With transition-state theory on rev-vdW-DF2//r²SCAN+rVV10, we obtain for the reaction [C2H5O]* + Hf(NEtMe)4 → NEtMe* + [C2H5O]Hf(NEtMe)3 (Hf(NEtMe)4 = tetrakis(ethylmethylamido)hafnium) at a full inhibitor layer of ethanol (bound by EtOH + OH* → C2H5O* + H2O; 5.9 per nm²), less one molecule per cell, on amorphous HfO2 with 6.7 OH per nm² (1.19 nm² cell, gas at 10 Pa) (remark: not checked against measurements; crowded by its periodic images; from a constrained structure, not a true saddle; one patch of a glass that a learned potential made; with estimated vibrations) an Arrhenius parameter Ea for the rate constant from the adsorbed state at 250 °C of 2.17 eV and a log10 of the rate constant from the adsorbed state in s⁻¹ at 250 °C of -8.9.